At the derived from the RPA on the spins' coupling (on r²SCAN+U's orbitals) level, CoAs2O6 (space group P-31m) shows an EFM − E_AFM for the lowest antiparallel configuration (RPA) of 5 meV per magnetic atom.

At the HSE06 hybrid DFT level, normal spinel cobalt gallate shows an E (HSE06) of 219 GPa, a HSE06 shear modulus G of 83 GPa and a volumetric elastic modulus of 197.1 GPa.